First-principles data

rev-vdW-DF2 gives the band of the O-H stretch of OH bonded to Ru (one mode per cell) at the reacting site after the step O-Ru(C5H5)* + H2O + H2O → O-Ru(OH)* + CpH + H2O (earlier: RuCp2 binds at O-H and loses Cp as CpH) on α-cristobalite SiO2(101) surface with 4.9 single silanol groups per nm² (simulation cell of 1.6 nm²) (remark: the product may have lower forms) a mean length of the stretching bonds of 0.972 Å.
r2SCAN+rVV10 gives the band of the C-C stretch of CH bonded to two C and Ru (mixed with the bend of CH bonded to two C and Ru; the higher in wavenumber of 2 such; 2 modes per cell) at the reacting site after the step N-H* + RuCp2 → N-Ru(C5H5)* + CpH on β-Si3N4(0001) with 6.0 NH2 and 6.0 NH per nm² (1.5 nm² cell) (remark: the product may have lower forms) a mean length of the stretching bonds of 1.435 Å, a Cartesian force constant between the bond's two atoms (along the bond) of 27.5 eV/Å² and a share of the named motion in the band of 75 %.
r2SCAN+rVV10 gives the band of the antisymmetric B-H stretch of BH2 bonded to Si (one mode per cell) at the reacting site after the step BH3(g) → BH2* + H* (at two neighbouring top atoms (bare Si and bare Si)) on Si(111) covered with hydrogen except at the reacting site (simulation cell of 1.2 nm²) (remark: the product may have lower forms) a mean length of the stretching bonds of 1.194 Å and a Cartesian force constant between the bond's two atoms (along the bond) of 22.1 eV/Å².
r2SCAN+rVV10 predicts that the band of the antisymmetric Mo-O stretch of O bonded to Al and Mo (mixed with the Al-O stretch of O bonded to Al and Mo; one mode per cell) at the reacting site after the step MoO2Cl2 → MoO2Cl* + Cl* on bare Al(111) (1.1 nm² cell) (remark: the product may have lower forms) has a mean length of the stretching bonds of 1.849 Å, a Cartesian force constant between the bond's two atoms (along the bond) of 19.0 eV/Å² and a share of the named motion in the band of 65 %.
DFT (PBEsol) gives the band of the O-H stretch of hydrogen-bonded OH bonded to two Hf (2 modes per cell) at the reacting site before the step O-H* + SiH3(NSi2H6) → O-SiH3* + disilazane on OH-covered monoclinic HfO2(-111) (2.3 terminal OH nm⁻², 2.3 bridging OH nm⁻²) (simulation cell of 1.3 nm²) a mean length of the stretching bonds of 1.030 Å.
rev-vdW-DF2 gives the band of the symmetric Mo-Cl stretch of Cl bonded to three Mo (mixed with the symmetric W-Cl stretch of Cl bonded to Mo and W; one mode per cell) at the reacting site before the step WCl4* → WCl3* + Cl* (earlier: WCl5 dissociates at its bond to Cl) on bare Mo(110) (1.1 nm² cell) a mean length of the stretching bonds of 2.492 Å.
r2SCAN+rVV10 predicts that the band of the C-C stretch of CH bonded to two C and two Ru (mixed with the bend of CH bonded to two C and Ru; the higher in wavenumber of 2 such; one mode per cell) at the reacting site after the step RuCp2 → C10H9Ru* + H* (RuCp2 dissociates at a C-H bond of a ring) on Ru(0001) with no preadsorbed species (simulation cell of 1.0 nm²) (remark: the product may have lower forms) has a mean length of the stretching bonds of 1.499 Å, a Cartesian force constant between the bond's two atoms (along the bond) of 15.5 eV/Å² and a share of the named motion in the band of 33 %.
DFT (PBEsol) gives the band of the Mo-P stretch of P bonded to three In and Mo (mixed with the motion of the slab's own bonds; one mode per cell) at the reacting site after the step MoO2Cl2 → MoO2Cl* + Cl* on pristine InP(110) (simulation cell of 1.5 nm²) (remark: the product may have lower forms) a mean length of the stretching bonds of 2.349 Å.
DFT (PBEsol) predicts that the band of the N-H stretch of hydrogen-bonded NH bonded to C and Si (one mode per cell) at the reacting site before the step O-H* + O-SiH2(NHtBu)* → (O)2SiH2* + tBuNH2 (earlier: SiH2(NHtBu)2 binds at O-H and loses NHtBu as tBuNH2) on amorphous InGaZnO4 with 6.9 OH per nm² (1.2 nm² cell) (remark: one small patch, and a learned potential made the glass) has a mean length of the stretching bonds of 1.038 Å.
r2SCAN+rVV10 predicts that the band of the C-C stretch of CH bonded to two C and Ir (mixed with the bend of CH bonded to two C and Ir; the 2nd highest in wavenumber of 3 such; one mode per cell) at the reacting site after the step RuCp2 → Ru(C5H5)* + C5H5* on bare Ir(111) (1.0 nm² cell) (remark: the product may have lower forms) has a mean length of the stretching bonds of 1.479 Å, a Cartesian force constant between the bond's two atoms (along the bond) of 20.8 eV/Å² and a share of the named motion in the band of 42 %.
rev-vdW-DF2 predicts that the band of the symmetric Mo-O stretch of O bonded to Mo and Ni (one mode per cell) at the reacting site after the step MoO2Cl2 → MoO2Cl* + Cl* on Ni(111) with no preadsorbed species (simulation cell of 0.8 nm²) (remark: the product may have lower forms) has a mean length of the stretching bonds of 1.765 Å.
rev-vdW-DF2 gives the band of the N-C stretch of CH2 bonded to C and N (mixed with the N-C stretch of CH3 bonded to N; the higher in wavenumber of 2 such; 3 modes per cell) at the reacting site after the step Si-H* + Hf(NEtMe)4 → Si-Hf(NEtMe)3* + HNEtMe on H/Si0.5Ge0.5(100)-(2×1) with two H per dimer (one on each atom) (simulation cell of 1.2 nm²) (remark: one random arrangement of the alloy; the product may have lower forms) a mean length of the stretching bonds of 1.458 Å.
rev-vdW-DF2 predicts that the band of the O-H stretch of hydrogen-bonded OH bonded to three Al (4 modes per cell) at the reacting site before the step O-H* + HfCl4 → O-HfCl3* + HCl on hydroxylated α-Al2O3(1-102) with terminal and bridging OH densities of 4.1 and 4.1 nm⁻² (simulation cell of 1.2 nm²) has a mean length of the stretching bonds of 1.030 Å.
r2SCAN+rVV10 gives the band of the antisymmetric N-H stretch of weakly hydrogen-bonded NH2 bonded to Al (2 modes per cell) at the reacting site before the step N-H* + N-Hf(NH2)3* → (N)2Hf(NH2)2* + NH3 (earlier: HfCl4 binds at N-H and loses Cl as HCl, then NH3 replaces the grafted group's Cl with NH2, releasing HCl (three times)) on (10-10) surface of AlN with one NH2 group bonded to each outermost aluminum and one hydrogen atom to each outermost nitrogen (simulation cell of 0.9 nm²) a mean length of the stretching bonds of 1.013 Å, a Cartesian force constant between the bond's two atoms (along the bond) of 41.5 eV/Å² and a hydrogen-bond length from H to N of 2.29 Å.
DFT (PBEsol) predicts that the band of the C-H stretch of CH3 bonded to N (the 3rd highest in wavenumber of 3 such; 6 modes per cell) at the reacting site after the step O-H* + Hf(NMe2)4 → O-Hf(NMe2)3* + HNMe2 on hydroxylated MgO(111), with 13.1 bridging OH per nm² (simulation cell of 0.9 nm²) (remark: the product may have lower forms) has a mean length of the stretching bonds of 1.118 Å.
DFT (PBEsol) predicts that the band of the antisymmetric C-H stretch of CH3 bonded to N (4 modes per cell) at the reacting site after the step SiMe3(NMe2) → SiMe3* + NMe2* on Cu(110) with no preadsorbed species (simulation cell of 1.1 nm²) (remark: the product may have lower forms) has a mean length of the stretching bonds of 1.110 Å.